Task: estimate the mTASK result for Ca2CdTe3 (space group Immm) (on the lattice of Ca2MgTe3).
Answer: theoretical bandgap energy 2.04 eV

Task: estimate the r2SCAN result for rutile MoO2 (space group P42/mnm) (+1.5% biaxial strain in the (110) plane, other dimensions held).
Answer: net spin moment 0.67 μB/atom

Q: What does MACE-MPA-0 (machine-learned potential) give for LaSe2Tl (space group R-3m, rhombohedral)?
A: The mean atomic volume is 33.1 Å³ per atom.

Q: What does PBEsol give for CoCuTa2 (space group I4/mmm, tetragonal)?
A: The K0 is 212 GPa.

Q: What does HSE12 give for AuCo2PdPt4 (space group P4mm, tetragonal)?
A: The density of states within about 0.2 eV of the Fermi energy is 0.352 states/eV per atom, the spin polarisation in the vicinity of the Fermi level is -10.81 % and the maximum site-projected spin moment is 2.489 Bohr magnetons.

Q: What does LDA (VWN) give for BaGe2PbRh (space group I4mm, tetragonal)?
A: The density of states within about 0.2 eV of the Fermi energy is 0.390 states/eV per atom.

Task: estimate the r2SCAN result for KFeO3 (space group Pm-3m) (spins parallel).
Answer: density of states within about 0.4 eV of the Fermi energy 0.358 states/eV per atom, spin polarisation in the vicinity of the Fermi level -53.84 % and maximum site-projected spin moment 2.853 Bohr magnetons

Q: What does PBEsol give for Cl6KRbTi (space group I-4, tetragonal)?
A: The lowest ω_opt(Γ) (< 0 if imaginary) is 13.29 cm^-1, the average electronic part of the relative permittivity is 3.470, the long-wavelength refractive index n∞ averaged over polarisation directions is 1.863 and the optical anisotropy Δn (ne − no) is 0.000.

Task: estimate the SCAN result for C2Hf7N2Ti (space group Pmm2, orthorhombic).
Answer: density of states within about 0.4 eV of the Fermi energy 0.473 states/eV per atom

Q: What does rev-vdW-DF2 give for GeIrMoRe (space group F-43m, cubic)?
A: The theoretical bandgap energy is 0.00 eV.

Q: What does HSE06+BSE give for K3SbO4 (space group P-43n) (-4.5% biaxial strain in the (001) plane)?
A: The ground-state direct-exciton binding energy is 1.594 eV, the energy of the first bright exciton is 3.700 eV and the refractive index n at 589 nm with electron-hole interaction is 1.758.

Q: What does WC give for AlZnSbO (space group P4/nmm)?
A: The density of states within about 0.2 eV of the Fermi energy is 0.365 states/eV per atom.